First-principles data

acid ionization of [Cr(NH2OH)(H2O)5]³⁺ in water to H⁺ and the conjugate base [Cr(NH2OH)(OH)(H2O)4]²⁺, ligand, in any protonation state: hydroxylamine; ωB97M-V/SMD//B3LYP-D4 with no outer waters and a literature proton hydration energy (remark: this method missed its lab check; the method's mean absolute error on like measurements is 4.1 log units); pKa at 25 °C: -4.8; standard Gibbs energy of reaction at 25 °C: -27.6 kJ/mol